{"formula": "tetragonal CHN", "xc": "r2SCAN+D3(BJ)", "remark": "doubtful", "orientationally averaged effective hole mass (harmonic average) [m0]": 2.739}